According to HSE06 (partly with r2SCAN force constants) + T-matrix and Boltzmann transport, a hydrogen interstitial in 4H-carborundum (space group P6_3mc) (4H structure, charge state -1, defect density 1e20 cm^-3, 300 K, BTE-RTA, electron-phonon scattering not included) (remark: the same calculation in r2SCAN missed its lab check on dopants that give free carriers; the defect's scattering is probably a little low) has an upper cutoff frequency for 50% of the cumulative phonon thermal conductivity of 3.7 THz and a phonon mean free path at 50% cumulative thermal conductivity of 1000 nm.